[DFT (PBEsol)] Al2CTe (R3m): cell length a = 3.625 Å, unit-cell edge length c = 19.98 Å, density = 4.239 g/cc, mean nearest-neighbor separation = 2.144 Å, minimum nearest-neighbour distance = 1.937 Å
[r2SCAN meta-GGA] (11-20) AlBN₂ surface (P3m1, No. 156), d_slab = 8.6 Å: electron affinity (EA) = 2.2 eV
[PET-OMat-S (machine-learned potential)] Al₂CuPt (P4/mmm, No. 123): shear modulus (VRH average) = 44.23 GPa, polycrystalline Young's modulus (Hill) = 120.9 GPa, elastic stiffness coefficient c11 = 231.5 GPa, elastic stiffness coefficient c12 = 81.87 GPa, elastic stiffness coefficient c13 = 140.4 GPa, elastic stiffness coefficient c33 = 170.8 GPa
[WC] vanadium diselenide, isolated sheet: workfunction = 5.1 eV